Calculated properties

Formula & System & Functional & Remark & Removal energy (at the easiest site found, with any ligands taken from the surface) [eV] \\
\hline
Br adsorbed on clean GaAs(110), coverage 4.4 nm⁻² & removal of one surface atom as GaBr(g), surface unit cell of 1.35 nm² & r2SCAN+rVV10 & not checked against measurements; a rebuilt layer, which a real surface needn't reach; an upper bound & 3.52 \\